First-principles data

Task: estimate the GGA-PBEsol result for Mg3Pb5S7Se in Cm.
Answer: calculated gap between filled and empty levels 0.000 eV

Q: What does RS-DDH give for neutral V<sub>H</sub> in H6 Ni1 Sr1 in R-3m (supercell of 32 atoms)?
A: The calculated widest gap near the Fermi level is 2.301 eV, the calculated gap between filled and empty levels is 2.301 eV, the net spin moment of the cell is 1 μB and the largest spin moment on one atom is 0.567 μB.